r2SCAN+U run on ilmenite-type NiMnO3 (space group R-3) finished: ΔE_f = -1.7 eV/atom
r²SCAN run on TaOs3 (space group #221) finished: bulk modulus K = 358 GPa